Simulation summary

- an N dangling bond (backed by two Si) near the interface of Si3N4 on Si(001), 3.0 Å into the amorphous Si3N4 from interface 1, total charge 0, reaction: N-H + H′2 → N-H′ + HH′: RPBE (remark: one path at one site in one model; the products have a lower arrangement; not checked against measurements) relative energy of the final state (zero = neutral passivated site alone + H2 gas) 1.07 eV